## reaction Mo(N(CH3)2)4* → Mo(CH3NCH2)(N(CH3)2)3* + H* on Si-terminated tetragonal MoSi2(112) precovered with 6.1 Cl per nm², 1.65 nm² cell
optB88-vdW//rev-vdW-DF2 results
remark: the same calculation in rev-vdW-DF2 missed its lab check on clean surfaces' barriers; the surface itself rearranges; includes a transfer of charge that depends on the cell, and is probably overstated; the layer rearranges into a higher form than its reference, and a lower one may exist; the search may have missed a lower arrangement of the layer; may include a further rebuilding of the surface
forward activation barrier from the adsorbed reactant: 1.34 eV

## surface reaction CHNC_ads → CH_ads + CN_ads over Pt(111)
rev-vdW-DF2 results
remark: this method missed its lab check
forward activation barrier from the adsorbed reactant: 0.93 eV

## reaction SiI* → I* + Si* on Si-terminated HfSi(210) (axes b < c < a)
optB88-vdW//rev-vdW-DF2 results
remark: the same calculation in rev-vdW-DF2 missed its lab check
forward activation barrier from the adsorbed reactant: 0.12 eV

## surface reaction MoF<sub>6</sub>_ad → MoF<sub>5</sub>_ad + F_ad on Si-terminated Mo<sub>3</sub>Si(110) in the presence of 14.8 coadsorbed H per nm², 1.35 nm² cell
optB88-vdW//rev-vdW-DF2 results
remark: the same calculation in rev-vdW-DF2 missed its lab check on clean surfaces' barriers
forward activation barrier from the adsorbed reactant: 0.36 eV

## dissociation of adsorbed SiI<sub>3</sub>CH<sub>3</sub> into adsorbed CH<sub>3</sub> and SiI<sub>3</sub> on Si/Ti-terminated C54-TiSi<sub>2</sub>(131) (axis setting a < b < c)
r2SCAN+rVV10//rev-vdW-DF2 results
remark: the same calculation in rev-vdW-DF2 missed its lab check; an adsorbate has partly split; it probably has a faster way to split; only an estimate, as no saddle converged
forward activation barrier from the adsorbed reactant: 0.68 eV

## bond scission in WOCl<sub>4</sub>* giving WOCl<sub>3</sub>* + Cl* on Si-terminated tetragonal WSi<sub>2</sub>(112) after adsorption of an additional 14.5 Si atoms nm⁻², 1.24 nm² cell
r2SCAN+rVV10//rev-vdW-DF2 results
remark: the same calculation in rev-vdW-DF2 missed its lab check on clean surfaces' barriers; the surface itself rearranges; the layer rearranges into a lower form than its reference; the search may have missed a lower arrangement of the layer; the barrier may be too low, as DFT didn't follow the whole path
forward activation barrier from the adsorbed reactant: 0.17 eV
reverse reaction barrier with respect to separately adsorbed products: 1.40 eV

## H elimination from adsorbed CH<sub>3</sub>OH to adsorbed CH<sub>2</sub>OH on Si-terminated ZrSi<sub>2</sub>(021) (lattice axes c < a < b)
optB88-vdW//rev-vdW-DF2 results
remark: the same calculation in rev-vdW-DF2 missed its lab check
forward activation barrier from the adsorbed reactant: 1.53 eV
transition-state level on the energy profile, with the gas-phase reactant as zero: 0.76 eV

## the reaction cyclo[CH2CH2CH2CH2CH]* → cyclo[CH2CH2CH2CHCH]* + H* on Ir(100)
optB88-vdW//rev-vdW-DF2 results
remark: the same calculation in rev-vdW-DF2 missed its lab check
forward activation barrier from the adsorbed reactant: 0.27 eV

## reaction Mo((CH3)3CN)(N(CH3)2)2* → Mo((CH3)3CN)(N(CH3)2)* + N(CH3)2* on Mo/N-terminated β-Mo2N(001)
r2SCAN+rVV10//rev-vdW-DF2 results
remark: the same calculation in rev-vdW-DF2 missed its lab check; the program warned about an electronic state; only an estimate, as no saddle converged
forward activation barrier from the adsorbed reactant: 0.51 eV

## elementary step *SiH<sub>2</sub>I → *SiH<sub>2</sub> + *I over Sc/Si-terminated ScSi(010) (lattice parameters ordered c < a < b)
rev-vdW-DF2 results
remark: this method missed its lab check; a bond is so stretched that an adsorbate may be little more than its pieces
forward activation barrier from the adsorbed reactant: 0.14 eV

## reaction Al(C2H5)2(Cp)* → Al(C2H5)2* + (Cp)* on Al-terminated D023-ZrAl3(110)
optB88-vdW//rev-vdW-DF2 results
remark: the same calculation in rev-vdW-DF2 missed its lab check; a reactant or product has no intact minimum
forward activation barrier from the adsorbed reactant: 0.40 eV
transition-state level on the energy profile, with the gas-phase reactant as zero: -1.01 eV

## reaction SiH* → H* + Si* on Si/Ti-terminated Ti5Si3(0001)
RPBE//rev-vdW-DF2 results
remark: the program warned about an electronic state; the barrier may be too low, as DFT didn't follow the whole path
forward activation barrier from the adsorbed reactant: 0.26 eV

## N<sub>2</sub>H<sub>4</sub>(ads) → NH<sub>2</sub>NH(ads) + H(ads) on Mo(110) at a CH<sub>2</sub>CHCHCH<sub>2</sub> precoverage of 1.8 nm⁻², 1.12 nm² cell
rev-vdW-DF2 results
remark: this method missed its lab check on clean surfaces' barriers; the layer has a lower arrangement that the search missed
forward activation barrier from the adsorbed reactant: 0.49 eV
reverse reaction barrier with respect to separately adsorbed products: 1.86 eV
ΔΔE_TS (covered − clean, each vs. gas phase): 0.25 eV

## surface reaction TaI<sub>5</sub>_ad → TaI<sub>4</sub>_ad + I_ad on Al-terminated Al<sub>3</sub>Ta(110) in the presence of 17.2 coadsorbed H per nm², 1.4 nm² cell
r2SCAN+rVV10//rev-vdW-DF2 results
remark: the same calculation in rev-vdW-DF2 missed its lab check on clean surfaces' barriers; the surface itself rearranges; it may split as it lands; the search may have missed a lower arrangement of the layer; may include a further rebuilding of the surface
forward activation barrier from the adsorbed reactant: 0.07 eV

## AlH(N(CH<sub>3</sub>)<sub>3</sub>)* → Al(N(CH<sub>3</sub>)<sub>3</sub>)* + H* on the Al/Ru-terminated RuAl(110) surface
rev-vdW-DF2 results
remark: this method missed its lab check
forward activation barrier from the adsorbed reactant: 0.04 eV

## the reaction SiHCl3* → SiCl3* + H* on Si-terminated IrSi(011) (axes b < a < c) precovered with 19.1 Ir per nm², 1.57 nm² cell
RPBE//rev-vdW-DF2 results
remark: the surface itself rearranges; it may split as it lands; further bonds break past the saddle; the reactant is unbound in this method, so this means little
forward activation barrier from the adsorbed reactant: 0.30 eV

## reaction Ru(CH2CHCHCH2)(PhEt)* → Ru(CH2CHCCH2)(PhEt)* + H* on Ru(10-15) precovered with 5.9 CO per nm², 1.69 nm² cell, PhEt: ethylbenzene
optB88-vdW//rev-vdW-DF2 results
remark: the same calculation in rev-vdW-DF2 missed its lab check on clean surfaces' barriers; an adsorbed state may be short-lived
forward activation barrier from the adsorbed reactant: 0.74 eV

## AlI<sub>3</sub>* dissociation to AlI<sub>2</sub>* + I* on the Al/Sc termination of Al<sub>3</sub>Sc(111), Cp-precovered at 3.0 nm⁻², 2.03 nm² cell
RPBE//rev-vdW-DF2 results
remark: an adsorbed state may be short-lived; may include a further rebuilding of the surface
forward activation barrier from the adsorbed reactant: 0.23 eV

## CH<sub>3</sub>OH* → CH<sub>3</sub>O* + H* on θ-CuAl<sub>2</sub>(101) (Al/Cu-terminated)
rev-vdW-DF2 results
remark: this method missed its lab check
forward activation barrier from the adsorbed reactant: 0.40 eV
transition-state level on the energy profile, with the gas-phase reactant as zero: -0.34 eV

## dissociation of adsorbed SiH<sub>3</sub>Cl into SiH<sub>2</sub>Cl* and H* on Si-terminated TaSi<sub>2</sub>(10-12) bearing 7.9 CH<sub>3</sub>O per nm², 1.53 nm² cell
rev-vdW-DF2 results
remark: this method missed its lab check on clean surfaces' barriers; the surface itself rearranges; an adsorbed state may be short-lived; it may split as it lands; the layer has a lower arrangement that the search missed; the saddle has no imaginary mode on a rigid slab; the search may have missed a lower arrangement of the layer; may include a further rebuilding of the surface; the saddle is mainly another motion than the bond's breaking
forward activation barrier from the adsorbed reactant: 0.31 eV

## reaction Hf(NH2)Cp2* → HfCp2(NH)* + H* on Hf/N-terminated HfN(100)
RPBE//rev-vdW-DF2 results
forward activation barrier from the adsorbed reactant: 1.12 eV

## NbCl<sub>5</sub>* scission to NbCl<sub>4</sub>* + Cl* on Si-terminated NbSi<sub>2</sub> (10-12) precovered by 7.8 Cl nm⁻², 1.53 nm² cell
optB88-vdW//rev-vdW-DF2 results
remark: the same calculation in rev-vdW-DF2 missed its lab check on clean surfaces' barriers; the surface itself rearranges; the layer has a lower arrangement that the search missed; the saddle has no imaginary mode on a rigid slab; the layer rearranges into a higher form than its reference, and a lower one may exist
forward activation barrier from the adsorbed reactant: 2.60 eV

## reaction Co(tmeda)Cl* → Co(tmeda)* + Cl* on Co/Si-terminated CoSi2(110), tmeda: tetramethylethylenediamine
rev-vdW-DF2 results
remark: this method missed its lab check; only an estimate, as no saddle converged
forward activation barrier from the adsorbed reactant: 0.12 eV

## surface reaction C<sub>2</sub>H<sub>5</sub>_ads → CH<sub>3</sub>CH_ads + H_ads on single-crystal Rh(100)
optB88-vdW//rev-vdW-DF2 results
remark: the same calculation in rev-vdW-DF2 missed its lab check
forward activation barrier from the adsorbed reactant: 0.30 eV